We ran r²SCAN on SnY₂SiO₇ (Cm, no. 8) and found that its volume is 14 Å³/atom.

When InGa2PAs2 (P3m1) (+2% uniaxial strain along [11-20]) is calculated with GGA-PBE, the mean transverse strain is -0.482 %.